First-principles data

CoRh₂ScB in P4/mmm was studied in DFT (r2SCAN), where its lattice parameter along the a axis equals 4.090 Å and its c-axis length equals 3.890 Å.
Within DFT-PBEsol, a mercury atom occupying an aluminum lattice site (Hg(Al)) (site 2 of 6) in Al₆Cu₂Ni₃Co in P4mm (8.33% Hg-doped) is found to have a lattice parameter along the a axis of 2.877 Å, a c-axis length of 17.81 Å, an average distance from the impurity site to the 14 nearest atoms of 2.763 Å and a relative change in volume per atom of 2.251 %.
Within DFT (r2SCAN), W substituting for Hf (site 3 of 4) in Hf4TaNb3N8 in Pm (1 in 8) is found to have a lattice parameter along the a axis of 7.630 Å, a unit cell dimension b of 3.029 Å, a c-axis length of 7.629 Å, an average distance from the impurity site to the 6 nearest atoms of 2.194 Å and a relative change in volume per atom of -1.016 %.
Ir substituting for Ag in chalcopyrite AgAlS2 in I-42d (1 in 10) was studied in DFT (r2SCAN), where its lattice parameter along the a axis equals 5.727 Å, its c-axis length equals 10.18 Å, its average distance from the impurity site to the 4 nearest atoms equals 2.349 Å and its relative change in volume per atom equals -1.698 %.
Ru₂La₅ in P-1 was studied in DFT (r2SCAN), where its lattice parameter along the a axis equals 6.857 Å, its unit cell dimension b equals 7.300 Å and its c-axis length equals 9.109 Å.
Ga₂CuMg₆ in P-62m was studied in DFT (r2SCAN), where its lattice parameter along the a axis equals 7.794 Å and its c-axis length equals 3.225 Å.
Bi₂Sb₄Se₄Te₅ in P1 was studied in r2SCAN+D3(BJ), where its lattice parameter along the a axis equals 4.211 Å, its unit cell dimension b equals 10.39 Å and its c-axis length equals 11.13 Å.
Within DFT (r2SCAN), a molybdenum atom occupying a titanium lattice site (Mo(Ti)) in RuTi₂ in I4/mmm (1 out of 18) is found to have a lattice parameter along the a axis of 3.073 Å, a c-axis length of 9.604 Å, an average distance from the impurity site to the 14 nearest atoms of 2.879 Å and a relative change in volume per atom of -0.340 %.
SnMgCs₂Te₄ in I-42m was studied in hybrid DFT (HSE06), where its lattice parameter along the a axis equals 9.299 Å, its c-axis length equals 7.500 Å, its ρ equals 4.708 g/cc, its avg. NN distance rNN equals 3.024 Å and its minimum distance between any two atoms equals 2.768 Å.
Ni substituting for Co in Hf2Ir2Co2InAl in P-4m2 (1 in 8) was studied in DFT (r2SCAN), where its lattice parameter along the a axis equals 4.440 Å, its c-axis length equals 6.322 Å, its average distance from the impurity site to the 14 nearest atoms equals 2.911 Å and its relative change in volume per atom equals 0.176 %.
A nickel atom occupying a zinc lattice site (Ni(Zn)) in orthorhombic zinc silicon nitride in Pna2₁ (1 out of 8) was studied in hybrid DFT (HSE06), where its lattice parameter along the a axis equals 5.226 Å, its unit cell dimension b equals 6.290 Å, its c-axis length equals 5.005 Å, its average distance from the impurity site to the 4 nearest atoms equals 2.043 Å and its relative change in volume per atom equals -0.124 %.
Ga₂CuAsTe₂ in I-4m2 was studied in DFT (r2SCAN), where its lattice parameter along the a axis equals 4.162 Å, its c-axis length equals 17.83 Å, its ρ equals 5.733 g/cc, its avg. NN distance rNN equals 2.517 Å and its minimum distance between any two atoms equals 2.489 Å.